DFT results

Calculations on BP7O10N6 in No. 1 (wavelength: 532) with crystal optics for second-harmonic generation (r2SCAN's bands, shifted to HSE06's gap) yield a walk-off angle ρ for the best phase-matched direction at 532 nm of 3.1 degrees, a birefringence (λ = 532 nm) of 0.123 and a shortest wavelength generated by phase-matched frequency doubling of 182 nm.